zirconium disilicide (space group Cmcm, No. 63) (0.2 at.% excess Si) was studied in RPBE + dilute-defect thermodynamics (remark: the same calculation in r2SCAN missed its lab check on diffusion in compounds), where its apparent activation energy for a-axis diffusion by the Si vacancy mechanism at 300 °C, vacancy formation plus migration equals 2.71 eV and its apparent activation energy of a-axis diffusion by the Si interstitial mechanism at 300 °C, including defect formation and migration equals 3.10 eV. Within PBEsol + dilute-defect thermodynamics, Pt2Si (space group I4/mmm) (0.2 at.% excess Pt) (remark: the same calculation in r2SCAN missed its lab check on diffusion in compounds; a lower path may exist) is found to have a c-axis effective activation energy for diffusion mediated by Si vacancies at 300 °C, E_f + Em of 3.91 eV, an apparent c-axis diffusion activation energy at 300 °C, Pt antisite–vacancy complex mechanism, formation plus migration of 3.72 eV, an apparent c-axis diffusion activation energy at 300 °C, Si antisite–vacancy complex mechanism, formation plus migration of 7.43 eV, an effective diffusion activation energy parallel to c at 300 °C, divacancy mechanism, including formation and migration terms of 3.19 eV and an effective activation energy of Si interstitial diffusion along the c axis at 300 °C (formation + migration) of 5.59 eV. hafnium disilicide (space group Cmcm, No. 63) (0.2 at.% excess Si) was studied in r2SCAN + dilute-defect thermodynamics (remark: this method missed its lab check on diffusion in compounds), where its apparent activation energy for a-axis diffusion by the Si vacancy mechanism at 300 °C, vacancy formation plus migration equals 2.49 eV, its apparent a-axis diffusion activation energy at 300 °C, Hf antisite–vacancy complex mechanism, formation plus migration equals 6.66 eV and its apparent activation energy of a-axis diffusion by the Si interstitial mechanism at 300 °C, including defect formation and migration equals 4.02 eV. YSi (space group Cmcm) (0.2 at.% excess Si) was studied in PBEsol + dilute-defect thermodynamics (remark: the same calculation in r2SCAN missed its lab check on diffusion in compounds; a lower path may exist), where its apparent activation energy for a-axis diffusion by the Si vacancy mechanism at 300 °C, vacancy formation plus migration equals 7.77 eV, its apparent a-axis diffusion activation energy at 300 °C, Si antisite–vacancy complex mechanism, formation plus migration equals 2.31 eV, its Q_eff for a-axis diffusion via divacancies at 300 °C, E_f + Em equals 5.65 eV and its apparent activation energy of a-axis diffusion by the Si interstitial mechanism at 300 °C, including defect formation and migration equals 2.92 eV. Within RPBE + dilute-defect thermodynamics, nickel monosilicide (space group Pnma, No. 62) (0.2 at.% excess Si) (remark: the same calculation in r2SCAN missed its lab check on diffusion in compounds) is found to have an apparent activation energy for a-axis diffusion by the Si vacancy mechanism at 300 °C, vacancy formation plus migration of 3.77 eV, a Q_eff for a-axis diffusion via divacancies at 300 °C, E_f + Em of 3.06 eV, an apparent activation energy of a-axis diffusion by the Ni interstitial mechanism at 300 °C, including defect formation and migration of 4.18 eV and an apparent activation energy of a-axis diffusion by the Si interstitial mechanism at 300 °C, including defect formation and migration of 3.04 eV. Within RPBE + dilute-defect thermodynamics, tantalum disilicide (space group P6222, No. 180) (0.2 at.% excess Si) (remark: the same calculation in r2SCAN missed its lab check on diffusion in compounds) is found to have an effective activation energy for Si-vacancy-mediated diffusion in the basal plane at 300 °C (formation + migration) of 3.13 eV, an Ea = E_f + Em for diffusion in the ab plane mediated by Ta antisite-vacancy pairs at 300 °C, effective value of 9.35 eV and an effective activation energy of diffusion perpendicular to the c axis at 300 °C, Si interstitial mechanism, formation and migration included of 3.61 eV.